First-principles data

compound	space group	method	result
orthorhombic NbAg3F8	C222, #21	r2SCAN+rVV10	density of states effective mass for electrons 8.0 m0; effective density of states in the conduction band at 300 K 5.7e+20 per cm³; energy separation between the two lowest conduction bands 0.04 eV; valence-band hole effective mass 2.7 m0; density of states effective mass of holes 5.6 m0; VB effective density of states at 300 K 3.3e+20 per cm³
orthorhombic PtLa2O4	Cmce, #64	r²SCAN	density of states effective mass for electrons 4.7 m0; effective density of states in the conduction band at 300 K 2.5e+20 per cm³; energy separation between the two lowest conduction bands 1.83 eV; valence-band hole effective mass 1.7 m0; density of states effective mass of holes 12 m0; VB effective density of states at 300 K 9.9e+20 per cm³
monoclinic CoLi8N3	C2/m, #12	r²SCAN	density of states effective mass for electrons 0.55 m0; effective density of states in the conduction band at 300 K 1e+19 per cm³; splitting between the lowest CB and the next like-spin CB 0.44 eV; valence-band hole effective mass 2.2 m0; density of states effective mass of holes 5.6 m0; VB effective density of states at 300 K 3.3e+20 per cm³
triclinic C18H10F8	P-1, #2	r2SCAN+rVV10	density of states effective mass for electrons 14 m0; effective density of states in the conduction band at 300 K 1.3e+21 per cm³; energy separation between the two lowest conduction bands 0.76 eV; valence-band hole effective mass 2.9 m0; density of states effective mass of holes 5.7 m0; VB effective density of states at 300 K 3.4e+20 per cm³
monoclinic IrZnCaO5	C2/c, #15	r²SCAN	density of states effective mass for electrons 2.4 m0; effective density of states in the conduction band at 300 K 9.3e+19 per cm³; splitting between the lowest CB and the next like-spin CB 0.07 eV; valence-band hole effective mass 2.9 m0; density of states effective mass of holes 5.7 m0; VB effective density of states at 300 K 3.4e+20 per cm³
monoclinic Bi2IrCoHf2	Pm, #6	r²SCAN	density of states effective mass for electrons 0.14 m0; effective density of states in the conduction band at 300 K 1.3e+18 per cm³; energy separation between the two lowest conduction bands 0.45 eV; valence-band hole effective mass 0.62 m0; density of states effective mass of holes 1.0 m0; VB effective density of states at 300 K 2.5e+19 per cm³
rhombohedral TiCr3GaSe8	R3m, #160	r²SCAN	density of states effective mass for electrons 0.67 m0; effective density of states in the conduction band at 300 K 1.4e+19 per cm³; splitting between the lowest CB and the next like-spin CB 0.33 eV; valence-band hole effective mass 1.7 m0; density of states effective mass of holes 3.0 m0; VB effective density of states at 300 K 1.3e+20 per cm³
rhombohedral ZnNa2Cs2As2	R-3m, #166	r2SCAN+rVV10	density of states effective mass for electrons 0.27 m0; effective density of states in the conduction band at 300 K 3.6e+18 per cm³; energy separation between the two lowest conduction bands 1.73 eV; valence-band hole effective mass 2.2 m0; density of states effective mass of holes 8.7 m0; VB effective density of states at 300 K 6.4e+20 per cm³
MgZn4(Se2O4)(Se2O5)2(SeO3)2	P1	r²SCAN	density of states effective mass for electrons 4.6 m0; effective density of states in the conduction band at 300 K 2.5e+20 per cm³; energy separation between the two lowest conduction bands 0.07 eV; valence-band hole effective mass 7.9 m0; density of states effective mass of holes 10 m0; VB effective density of states at 300 K 8.2e+20 per cm³
cubic PdYLiGe	F-43m, #216	r²SCAN	density of states effective mass for electrons 2.0 m0; effective density of states in the conduction band at 300 K 7e+19 per cm³; energy separation between the two lowest conduction bands 1.52 eV; valence-band hole effective mass 0.25 m0; density of states effective mass of holes 1.4 m0; VB effective density of states at 300 K 4.3e+19 per cm³
trigonal GeSb4S7	P-3m1, #164	r2SCAN+rVV10	density of states effective mass for electrons 0.41 m0; effective density of states in the conduction band at 300 K 6.5e+18 per cm³; energy separation between the two lowest conduction bands 0.04 eV; valence-band hole effective mass 0.55 m0; density of states effective mass of holes 0.92 m0; VB effective density of states at 300 K 2.2e+19 per cm³
monoclinic SrGeN2	P2_1/c, #14	r²SCAN	density of states effective mass for electrons 0.32 m0; effective density of states in the conduction band at 300 K 4.6e+18 per cm³; energy separation between the two lowest conduction bands 1.15 eV; valence-band hole effective mass 2.7 m0; density of states effective mass of holes 8.3 m0; VB effective density of states at 300 K 6e+20 per cm³